Within r2SCAN+rVV10, the reaction S-S + HCl → S-Cl + H-S of one molecule with one S-S bond in a-GeS₂ (at one 2.06 Å bond picked for a low product, with the attacked S bonded to 1 S and 1 Ge, and the leaving S to 1 S and 1 Ge at an angle of 114° to the bond, at the transition state) (remark: a learned potential made the glass) is found to have an atoms-in-molecules (AIM) charge on the S undergoing attack of -0.08 e, a leaving S Bader charge of -0.02 e, a net Bader charge on the reacting molecule's Cl of -0.62 e and a partial charge (Bader) on the transferred H of 0.12 e.